DFT results

According to r2SCAN meta-GGA, tetragonal MnPt₄Cu₃ [I4/mmm, no. 139] has a maximum magnetic moment on an individual atom of 3.95 Bohr magnetons, a saturation magnetisation μ_0M_s of 0.00 T, an unsigned degree of spin polarisation at E_F of 0.00 % and an energy by which FM order is favored over the best competing order of -68 meV per magnetic atom.